Ga2N4Sr3 (space group Pnna) | r2SCAN | bulk modulus B_0: 89 GPa
Cu2In2S6Si (space group Cc) | r2SCAN+rVV10 | bulk modulus B_0: 51 GPa
LaGaBiSb (space group C2221) | r2SCAN | bulk modulus B_0: 58 GPa
Ge5SbY8 (space group I-4) | r2SCAN | bulk modulus B_0: 70 GPa
B6Hf3Ta2 (space group Cmmm) | r2SCAN | bulk modulus B_0: 250 GPa
AlRh3Y2 (space group R-3m) | r2SCAN | bulk modulus B_0: 138 GPa
Bi2GeTe4 (space group R-3m) | r2SCAN+rVV10 | bulk modulus B_0: 32 GPa
LuN2Zr (space group R-3m) | r2SCAN | bulk modulus B_0: 227 GPa
Ba2Ge2O7Zn (space group P-42_1m) | r2SCAN | bulk modulus B_0: 84 GPa
La2PPt3 (space group Fmmm) | r2SCAN | bulk modulus B_0: 120 GPa
LaCoN3 (space group P21/c) | r2SCAN | bulk modulus B_0: 129 GPa
TlGeF3 (space group P1) | r2SCAN | bulk modulus B_0: 10 GPa